Simulation summary

We ran HSE06 on AgCuZnSnSe4 (#5) (C2 order) and found that its atomic volume is 25.0 Å3/atom.
When Ba2AsBr (#166) is calculated with SevenNet-l3i5 (machine-learned potential), the enthalpy of formation is -1.66 eV atom⁻¹.